Computed values

Crystal	Symmetry	System	Theory	Remark	Result
low-cristobalite SiO2(101) (single-silanol coverage: 4.9 nm⁻²)	-	band of the bend of OH bonded to Ta (mixed with the antisymmetric Ta-O stretch of OH bonded to Ta; the 3rd highest in wavenumber of 3 such; one mode per cell) at the reacting site before the step Ta-O-H* + HfCl4 → Ta-O-HfCl3* + HCl (earlier: TaCl5 binds at O-H and loses Cl as HCl, then H2O replaces the grafted group's Cl with OH, releasing HCl (four times)), 1.6 nm² cell	rev-vdW-DF2	not checked against measurements	absolute IR intensity A per cell (E-field perpendicular to the surface) 39 km/mol
a-HfO2 on monolayer MoS2	-	Mo atom (bonded to 5 S at 2.38 to 2.40 Å and 1 Cl at 2.47 Å; bonded to the added Cl; 3.1 Å into the monolayer MoS2 from the interface) at Cl on S's site with added H (charge +1; spin moment 1 μB; 0.6 Å into the monolayer MoS2 from the interface) in a stack	r2SCAN ΔSCF on HSE06+D3(BJ) geometries	atoms' shifts narrowly missed their lab check; one small model of the interface; the mean of any spin-split line	Mo 3d core-level shift relative to the same atom in the defect-free structure 0.09 eV
exchange reaction SiHCl3(g) + SnCl4(g) → SiCl4(g) + SnHCl3(g)	-	-	PBE0-D3(BJ)//ωB97X-D3(BJ)	not checked against measurements	enthalpy change from reactants to products at 298 K -18.5 kJ mol⁻¹
the reaction Mo((CH3)3CN)2(N(CH3)2)2* → Mo(CH3C(CH2)(CH3)N)((CH3)3CN)(N(CH3)2)2* + H* on Mo(321) precovered with 3.0 N(CH3)2 per nm²	-	1.67 nm² cell	optB88-vdW//rev-vdW-DF2	the same calculation in rev-vdW-DF2 missed its lab check on clean surfaces' barriers; the program warned about an electronic state; an adsorbed state may be short-lived	activation energy (Ea) relative to the adsorbed reactant state 0.76 eV
bilayer of MoSiGeN4 (N-Si-N-Mo-N-Ge-N from the bottom) on MoSi2N4 in AbBcBbA BaAcAaB stacking	-	sites lettered from the bottom, anions in capitals, strained to a common lattice	rev-vdW-DF2	not checked against measurements	interlayer spacing d (between the facing atomic planes) 2.878 Å; electrostatic potential of the top vacuum region relative to the bottom one -572.3 mV; interlayer shear mode of rigid layers 24.1 cm^-1; rigid-layer LBM frequency 32.9 cm^-1
gas-phase protolysis Ru(acac)2(CO)2 + H2O2 → Ru(acac)(OOH)(CO)2 + Hacac	-	Hacac: acetylacetone (enol), acac: acetylacetonate	ωB97X-D3(BJ)	-	ΔrS(298 K, 1 bar) 27.9 J/(mol K); ΔZPE of reaction 1.7 kJ mol⁻¹
RuOF4* → RuF4* + O* on Ru(0001) precovered with 23.6 B/nm²	-	1.02 nm² cell	harmonic transition-state theory on r2SCAN+rVV10//rev-vdW-DF2	the same calculation in rev-vdW-DF2 missed its lab check on clean surfaces' barriers; the layer has a lower arrangement that the search missed; the surface itself rearranges; the layer rearranges into a higher form than its reference, and a lower one may exist; the search may have missed a lower arrangement of the layer; may be too fast, as any rise to the separated fragments isn't counted; further bonds break past the saddle	log₁₀ of the surface reaction probability per collision from the gas phase at 300 °C 0.0
Si0.5Ge0.5(100)-(2×1), with one H on each dimer atom, then modified (added HF: 4.9 per nm²)	-	recoil ejection of H from the surface, kick along the outward normal to the H atom, which has 1 H-Ge bond to the surface and lies 0.91 Å below the highest atom, 1.22 nm² cell at 0 K, one trajectory after a recoil of 3.967 eV	r2SCAN molecular dynamics	-	attractive force drawing H back to the surface after 2 fs 2.11 eV/Å; attractive force drawing H back to the surface after 4.31 fs 2.54 eV/Å; attractive force drawing H back to the surface after 7.27 fs 1.49 eV/Å; attractive force drawing H back to the surface after 11.77 fs 0.66 eV/Å; attractive force drawing H back to the surface after 17.25 fs 0.26 eV/Å
hydroxylated monoclinic ZrO2(001) (bridging OH density 7.5 nm⁻²)	-	band of the bend of OH bonded to Hf and two Zr (mixed with the bend of OH bonded to two Zr; the higher in wavenumber of 2 such; one mode per cell) at the reacting site after the step O-H* + HfCl4 → O-HfCl3* + HCl, 1.1 nm² cell	rev-vdW-DF2	such values missed their lab check in r2SCAN+rVV10; the product may have lower forms	wave number (harmonic) 758 cm^-1
α-aluminum oxide	R-3c	complex of substitutional Ge on the Al site and substitutional Ge on the Al site (Ge_{Al}–Ge_{Al}), charge -1, spin 1/2, about C1 symmetry, nucleus: Ge with 6 O at 1.90 to 2.14 Å, part of the defect and with the most spin	HSE06 hybrid DFT	this charge is never the stable one; the isotropic part lacks core polarization	⁷³Ge A-tensor principal component with the smallest absolute value -1510 MHz; ⁷³Ge principal hyperfine coupling constant of intermediate magnitude -1510 MHz; ⁷³Ge A-tensor eigenvalue of largest magnitude -1519 MHz
hydroxylated monoclinic HfO2(-111), with 2.3 terminal OH and 2.3 bridging OH per nm²	-	band of the bend of OH bonded to Hf (one mode per cell) at the reacting site before the step O-H* + InMe3 → O-InMe2* + CH4, 1.3 nm² cell	rev-vdW-DF2	not checked against measurements	absolute IR intensity A per cell (E-field perpendicular to the surface) 23 km/mol
bare (010) surface of NiSi (space group Pnma, b < a and b < c)	-	C atom (bonded to H, 2 C and Ru, and to Ni of the surface) of intact adsorbed RuCp2, coverage 0.89 per nm²	r2SCAN ΔSCF on r2SCAN+rVV10 geometries	its lab check passed, but had no case like this; the thin slab distorts; the surface is metastable, as it has a lower form; partly dissociated, with a bond stretched by over 18%	EB(C 1s) (EF = 0, calibrated to one experimental line) 284.68 eV
Ge self-diffusion along the Σ9 (221)[1-10] symmetric tilt grain boundary in diamond-cubic Ge	-	charge 0	HSE06 hybrid DFT	not checked against measurements	Q ∥ [1-10] (incl. any defect formation) 3.31 eV; Q ∥ [11-4] (incl. any defect formation) 3.78 eV; activation energy in the easiest direction minus the bulk value -0.35 eV
a-InGaO (In:Ga = 1:1)	-	O atom (bonded to 2 In and 1 Ga; 3.06 Å from the defect) at an O vacancy holding one H (charge -1; as H on metal; the missing O was bonded to 4 In; nearest metals In at 2.0 Å, In at 2.1 Å, In at 2.3 Å, In at 2.4 Å and In at 3.8 Å)	HSE06 on r2SCAN geometries	such values missed their lab check; a learned potential made the glass; it may ionize in a larger cell; metals trap two of the electrons, and in HSE06 such forms are almost never as stable as charge +1	¹⁷O QCC (C_Q) 5.01 MHz
Si (silicon)	-	complex of the Fe interstitial and substitutional Au (Fe_{i}–Au_{Si}), in its lowest form at each charge	DD-r2SCAN	the spin is unsure	defect relaxation volume for q = 0 7.2 Å³; biaxial strain coefficient of the defect formation energy ((001) plane, tensile positive), lowest value over all orientations, charge state 0 -168 meV/%; biaxial strain coefficient of the defect formation energy ((001) plane, tensile positive), highest value over all orientations, charge state 0 0 meV/%; strain sensitivity of the defect formation energy under [110] uniaxial tensile stress, signed minimum over orientations (q = 0) -87 meV/%; highest slope of formation energy vs. tensile strain among defect orientations, uniaxial stress along [110], charge 0 20 meV/%
TiSi2 (titanium disilicide)	Cmcm	substitutional Ta on the Si site (Ta_{Si}), the lowest of the inequivalent sites, rich limits set by the pure elements or spontaneous vacancies, ignoring other compounds	r2SCAN meta-GGA	not checked against measurements	Ta impurity formation energy in the Ti-rich limit, referenced to bulk Ta 0.43 eV; Ta impurity formation energy in the Si-rich limit, referenced to bulk Ta 1.13 eV
polar orthorhombic (Pca21) Hf0.5Zr0.5O2	-	(101) film at -1% biaxial strain, one quasi-random Hf16Zr16O64 cell, uniform polarization reversal with oxygen crossing the cation planes, through Pbcm	r2SCAN+rVV10	not checked against measurements	ferroelectric switching barrier 139.9 meV per formula unit; spontaneous polarization Ps (half the switched charge along c) 66.3 μC/cm2; out-of-plane spontaneous polarisation 48.2 μC/cm2
In-Ga-Zn oxide (amorphous, 5:1:3 metal atomic ratio)	-	In atom (with a share of the trapped electrons; neighbours O at 2.16, 2.29, 2.31, 2.32 and 2.43 Å; nearest metal In at 2.92 Å; 1.91 Å from the defect) at an O vacancy holding one H (charge -1; as H on metal; the missing O was bonded to 4 In; nearest metals In at 1.8 Å, In at 1.9 Å, In at 2.1 Å, In at 2.8 Å and Ga at 3.7 Å)	LAK on r2SCAN geometries	such values missed their lab check, which had only other elements; a learned potential made the glass; it may ionize in a larger cell; metals trap two of the electrons, and in HSE06 such forms are almost never as stable as charge +1	C_Q(¹¹⁵In) 210 MHz; quadrupole asymmetry parameter η 0.88
Ir(acac)(CO)2(g) + HBr(g) → IrBr(CO)2(g) + Hacac(g)	-	Hacac: acetylacetone (enol), acac: acetylacetonate	transition-state theory with Eckart tunneling on ωB97M-V//ωB97X-D3(BJ)	this method missed its lab check on rates	common logarithm of the high-pressure limiting rate coefficient in cm³ molecule⁻¹ s⁻¹ at 100 °C -21.9; common logarithm of the high-pressure limiting rate coefficient in cm³ molecule⁻¹ s⁻¹ at 200 °C -20.1; common logarithm of the high-pressure limiting rate coefficient in cm³ molecule⁻¹ s⁻¹ at 300 °C -19.0; common logarithm of the high-pressure limiting rate coefficient in cm³ molecule⁻¹ s⁻¹ at 400 °C -18.1
initially bare monoclinic WO3(001), after adsorbing 3.7 HBr per nm²	-	removal of one surface atom as WO2Br2(g), 1.08 nm² cell	RPBE//r2SCAN+rVV10	not checked against measurements; an upper bound	removal energy at the easiest site found, with any ligands taken from the surface 0.63 eV
a-Ga2O3	-	Ga atom (bonded to 5 O; 2.94 Å from the defect) at an O vacancy with one H 2.9 Å away (charge -1; as H on metal; the missing O was bonded to 3 Ga; the metals nearest to the vacant site are Ga at 1.3 Å, Ga at 1.6 Å, Ga at 2.6 Å, Ga at 3.5 Å and Ga at 3.5 Å)	HSE06 on r2SCAN geometries	such values missed their lab check; a learned potential made the glass; metals trap two of the electrons	⁷¹Ga quadrupole coupling constant (C_Q) -13.1 MHz
single Ti adatom at an A step (with a square microfacet) of Al(111)	-	-	transition-state theory on r2SCAN+rVV10	this method missed its lab check on barriers; the adatom is metastable, as it's lower once it enters or rearranges the surface; the prefactor is assumed, and may be tenfold off; only a scale, as the barrier is under 3 kT	step-down rate per path via exchange with a step-edge atom at 25 °C 1.2e+12 s⁻¹; step-down rate per path via exchange with a step-edge atom at 100 °C 1.4e+12 s⁻¹; step-down rate per path via exchange with a step-edge atom at 250 °C 1.8e+12 s⁻¹; step-down rate per path via exchange with a step-edge atom at 400 °C 2e+12 s⁻¹
Si-Si scission by F⁻(aq) (Si model cluster: SiH(SiH3)2-SiH3)	-	3 further explicit waters, etchant at 1 mol/L, associative path	DLPNO-CCSD(T)/CBS//B3LYP-D4 plus ωB97M-V/SMD solvation	this method missed its lab check	G_rel of the reactant complex (RC) at 25 °C, with the infinitely separated reactants set to zero 35.1 kJ mol⁻¹; free energy of intermediate 1 (adduct) at 25 °C with respect to the separated reactants 68.6 kJ mol⁻¹; ΔG(IM2) relative to isolated reactants (bond cleaved, new group on central atom, T = 25 °C) 118.6 kJ mol⁻¹; ΔG‡ of TS3 for Si–O formation with H transfer at 25 °C, measured from the separated reactants 126.1 kJ mol⁻¹; relative Gibbs energy of the post-reaction complex (25 °C, separated reactants as zero) -0.3 kJ mol⁻¹
outward diffusion of C on Si-terminated RhSi (011) (MnP type)	-	axes b < a < c, 1.3 C atoms/nm², from its most stable site up to 2.15 Å deep to that on the surface	r2SCAN+rVV10 + harmonic transition-state theory on rescaled rev-vdW-DF2 geometries and vibrations	not checked against measurements; a lower route may have been missed	common logarithm of the first-order rate constant (s⁻¹) at 200 °C 6.9; common logarithm of the first-order rate constant (s⁻¹) at 300 °C 8.0; common logarithm of the first-order rate constant (s⁻¹) at 400 °C 8.8